DFT results

Calculations on Fe2CoNi [P4/mmm, #123] with PET-OMat-S (machine-learned potential) yield an elastic tensor component C11 of 167.5 GPa, an elastic tensor component C12 of 190.1 GPa, an elastic tensor component C13 of 134.5 GPa, an elastic tensor component C33 of 232.0 GPa and an elastic tensor component C44 of 98.42 GPa.